Simulation summary

We ran r²SCAN+rVV10, from the elastic constants on NaMo3Se3 in P63/m and found that its polycrystalline P-wave velocity V_P is 3.56 km/s, its polycrystalline transverse sound velocity is 1.98 km/s and its θ_D from the elastic constants C_ij is 209 K.
When LiLuW2O8 in P2/c (element: O, site: O2) is calculated with the Bethe-Salpeter equation for an X-ray absorption spectrum (on r²SCAN's bands) (remark: at one of O's 4 sites), the σ_abs at the first O K-edge XAS peak (BSE) is 3.05 Mb.
Experimentally, MgAl6O10 (spinel, Fd-3m) has a refractive index of 1.7266 (at 589 nm, synthetic, MgO.3Al2O3). We ran r²SCAN0, of the electrons alone, at long wavelengths on MgAl6O10 in Cm and found that its birefringence Δn is 0.005 and its index of refraction (n) is 1.678.
We ran r²SCAN+U on Ni11NbO8(BO3)4 in C2/c and found that its density is 5.38 g cm⁻³ and its decomposition energy (negative if stable) is -7 meV atom⁻¹.
When TbS2 in P4/nmm is calculated with r²SCAN+rVV10, from the optical spectrum, the free-carrier plasma energy is 5.46 eV.
When Sc2N(311) surface in Fd-3m is calculated with r²SCAN, the surface energy per unit area is 1.7 J m-2.
When KTeF5 (potassium pentafluorotellurate) in Pbcm is calculated with r²SCAN+rVV10, the ΔE_f is -2.6 eV/atom.
When Ag2TeSe2 in C2/m is calculated with r²SCAN+rVV10, the shear modulus G is 10 GPa and the modulus of elasticity is 30 GPa.
When Cd3In2Se6 in R3 is calculated with r²SCAN+rVV10, the total magnetic moment per atom is 0.0 μ_B/atom.
When Bi3AlS6 in Cmc2_1 is calculated with phonons at Γ and the response to a field (r²SCAN+rVV10), the static dielectric constant ε_s (AMSET input) is 62.9 and the effective polar-optical-phonon (POP) energy is 25 meV.
We ran r²SCAN on Mn2FeAl3 in P4/mmm and found that its ΔE_f is -0.3 eV/atom.
When Tm3B5O12 in Pmna is calculated with HSE (remark: 4f levels left out), the theoretical minimum direct energy gap is 7.24 eV and the theoretical band gap in the presence of spin-orbit coupling is 7.15 eV.
When Sm(OH)2Cl in Pnma is calculated with derived from HSE06+D3, and from the Bethe-Salpeter equation (on r²SCAN's bands, from G0W0's gap), with any spin-orbit correction, the lowest bright exciton energy (incl. any SOC shift) is 7.40 eV.
When CrTiTaO6 in P-42_1m is calculated with Meep, on r²SCAN+U with the gap of HSE06, the ER of the wire-grid polarizer (WGP) at 365 nm is 0.9 dB and the wire-grid polarizer transmittance at 365 nm is 95 %.
We ran r²SCAN with independent particles and HSE06's gap, at 589 nm on ordered Ga0.25Al0.75N in Pm and found that its birefringence at 589 nm (if below the direct band gap) is 0.037 and its sub-direct-gap refractive index n(589 nm) is 2.08.
We ran r²SCAN+U on CuFeO3 in R-3 and found that its bulk modulus B_0 is 207 GPa.